Computed values

## tetragonal Fe3RuAl8 (P42/mnm)
r2SCAN results
largest atomic moment: 0.85 μB
magnetisation: 0.00 T
size of the spin polarisation at Fermi level: 0.00 %
lead of parallel spins over the best other order: -13 meV per magnetic atom

## TlGaSn7 (P-43m)
r2SCAN+rVV10 results
shear modulus: 19 GPa
Young's modulus: 51 GPa

## hexagonal Ru2B3 (P63/mmc)
r2SCAN results
bulk modulus: 316 GPa

## rhombohedral SrTiO2 (R-3)
r2SCAN+U results
net magnetic moment: 0.00 μB/atom

## trigonal titanium(IV) oxide (TiO2) (P-31m)
r2SCAN results
net magnetic moment: 0.00 μB/atom

## hexagonal Ac2PtBiSb (P-6m2)
r2SCAN+D4 results
net magnetic moment: 0.00 μB/atom

## SrFe2ScAsO3 (I4mm), (001) surface
r2SCAN results
remark: may be polar
surface energy: 1.09 J/m2

## trigonal Fe2TcO5 (P-3c1)
HSE06 results
volume: 10.3 Å³/atom

## orthorhombic ZrGe7 (Pmma)
r2SCAN results
density: 5.99 g/cm³
energy above competing phases: 196 meV/atom
cohesive energy: 4.14 eV/atom
states at Fermi level: 0.26 per eV per atom

## Cs4NaPbNS3 (P-1)
r2SCAN results
calculated band gap: 0.58 eV

## Ti6Mo2Mn11 (P-6m2), double counting: fixed, bands: pbesol, kelvin: 600
PBEsol+DMFT at 600 K with a fixed double counting, paramagnetic results
paramagnet's gap by DMFT: 0.0 eV
mass enhancement by DMFT: 1.82
electronic heat capacity coefficient γ by DMFT, per formula unit: 168.9 mJ/(mol K²)
paramagnet's largest lasting local moment along one axis by DMFT: 0.90 μB
largest instantaneous local moment along one axis by DMFT: 2.27 μB

## monoclinic BiSc2Se5 (C2/m)
r2SCAN+rVV10 results
formation energy: -1.29 eV/atom

## tetragonal YCo3Si (P4/nmm)
r2SCAN results
remark: the magnetic order is undecided
net magnetic moment: 0.89 μB/atom

## B6C2F12 (R-3)
rev-vdW-DF2 results
lattice energy: 68.5 kJ/mol

## Mn2VI6 (Pnnm)
HSE06 results
mean altermagnetic splitting in HSE06: 0.008 eV

## trigonal Mg3AgSb3 (P3m1)
r2SCAN+rVV10 results
density: 5.20 g/cm³
energy above competing phases: 29 meV/atom
cohesive energy: 2.75 eV/atom
states at Fermi level: 0.10 per eV per atom